Computed values

At the MACE-MPA-0 (machine-learned potential) level, theta-CuGa2 (P4/mmm) (-2.25% biaxial strain parallel to (001), zero out-of-plane strain) shows a frequency of the lowest Γ-point optical mode (negative values denote imaginary frequencies) of 76.10 cm-1.
According to PET-OMat-S (machine-learned potential), GeNiPdSi (Pm) has a frequency of the lowest Γ-point optical mode (negative values denote imaginary frequencies) of 91.14 cm-1.
According to PBEsol, half-Heusler FeSbTa (F-43m) (+0.5% (001) biaxial strain) has a frequency of the lowest Γ-point optical mode (negative values denote imaginary frequencies) of 179.5 cm-1, an average high-frequency dielectric constant of 21.10 and a zero-frequency electronic refractive index (directional average) of 4.593.
According to PET-MAD-S 1.6 (machine-learned potential), Cl3HgSr (R3c) has a frequency of the lowest Γ-point optical mode (negative values denote imaginary frequencies) of -115.8 cm-1.
At the PET-OMat-S (machine-learned potential) level, TiCo2Hg (Fm-3m) (on the lattice of TiCo2Sn) shows a frequency of the lowest Γ-point optical mode (negative values denote imaginary frequencies) of 169.3 cm-1.
According to SevenNet-l3i5 (machine-learned potential), Co3GePdSi3 (Pm) (remark: doubtful: it relaxed to a cell whose proportions differ from the given one's by over 8%) has a frequency of the lowest Γ-point optical mode (negative values denote imaginary frequencies) of 100.8 cm-1.
According to rev-vdW-DF2, orthorhombic GeS (Pnma) has a frequency of the lowest Γ-point optical mode (negative values denote imaginary frequencies) of 39.80 cm-1.
At the PBE level, ordered In0.5Ga0.5Sb (P3m1) (-3% biaxial strain parallel to (0001), zero out-of-plane strain) shows a frequency of the lowest Γ-point optical mode (negative values denote imaginary frequencies) of 27.86 cm-1.